Computed values

According to DFT (PBE), BaSnPb<sub>2</sub>O<sub>6</sub> [P4/mmm] (remark: doubtful) has a N(E) within ~0.2 eV of E<sub>F</sub> of 0.100 states/eV per atom.

At the r2SCAN meta-GGA level, La<sub>2</sub>Lu<sub>2</sub>N<sub>3</sub>F<sub>3</sub> [Pm] shows an avg. 1NN shell distance (Lu site) of 2.405 Å.

At the DFT (PBEsol) level, PdNi<sub>3</sub>Ge<sub>2</sub>Si<sub>2</sub> [Pm] (pressurized to 5 GPa) shows a length of lattice vector a of 5.341 Å, a lattice constant b of 3.354 Å, a length of lattice vector c of 5.719 Å, a density of 7.843 g/cc, a ⟨d<sub>NN</sub>⟩ of 2.319 Å and a shortest center-to-vertex distance in the Pd coordination polyhedron of 2.416 Å.

According to DFT-LDA, CdSn<sub>2</sub>ZnO<sub>4</sub> [P4mm] (pressurized to 1.5 GPa) has a calculated E<sub>g</sub>^dir of 0.490 eV.

According to DFT-LDA, BiSbSe<sub>3</sub> [Immm] has an E<sub>form</sub> of -0.13 eV/atom.

At the PBEsol+D3(BJ) level, Zn<sub>2</sub>Al<sub>2</sub>O<sub>5</sub> [P6<sub>3</sub>/mmc] (pressurized to 8 GPa) shows a CBM effective mass of 0.33 m0.

According to DFT (PBEsol), Ti<sub>5</sub>Mo<sub>2</sub>C<sub>3</sub>N<sub>4</sub> [Imm2] (ε<sub>biax</sub> = +3% in the (100) plane) has a longest C bond length in the first coordination shell of 2.210 Å and an out-of-plane strain normal to (100) of -1.792 %.

At the r2SCAN meta-GGA level, ZrMoN2 [P-6m2] (remark: without LO-TO splitting) shows a top zone-centre optical mode of 610 cm⁻¹.

According to DFT (PBEsol), La2CoSnO6 [Fm-3m] has a net magnetic moment μ of 0.29 μB/atom.

According to r2SCAN meta-GGA, κ-Fe<sub>3</sub>AlC [Pm-3m] (remark: doubtful: it includes the strain energy of another functional's geometry) has an E<sub>form</sub> of 0.03 eV/atom.

At the rev-vdW-DF2 level, a 2D form of GeSb<sub>2</sub>S<sub>4</sub> (in the GeSb<sub>2</sub>Se<sub>4</sub> lattice) (remark: doubtful) shows a N(E) within ~0.2 eV of E<sub>F</sub> of 0.145 states/eV per atom.

At the SevenNet-0+D3(BJ) (machine-learned potential) level, Al<sub>3</sub>As<sub>2</sub>Sb [P3m1] (+1% biaxial strain in (0001), no Poisson relaxation) (remark: without LO-TO splitting) shows a top zone-centre optical mode of 332 cm⁻¹.

At the DFT (PBE) level, thortveitite-type Mg<sub>2</sub>As<sub>2</sub>O<sub>7</sub> [C2/m] shows a calculated E<sub>g</sub>^dir of 3.048 eV.

At the PET-OMat-S (machine-learned potential) level, ordered Si<sub>0.5</sub>Ge<sub>0.2</sub>Sn<sub>0.3</sub> [Cm] (ε<sub>biax</sub> = +1% in the (001) plane) shows an E<sub>strain</sub> of 1.688 meV atom⁻¹ and a mean in-plane stress σ<sub>∥</sub> (positive = tensile) of 1.048 GPa.

According to DFT (PBE), VHf<sub>7</sub>Si<sub>8</sub> [Pmmm] has a N(E) within ~0.4 eV of E<sub>F</sub> of 0.555 states/eV per atom.

At the PET-OMat-S (machine-learned potential) level, WRe<sub>7</sub> [Pmmm] shows an E<sub>form</sub> of 0.10 eV/atom.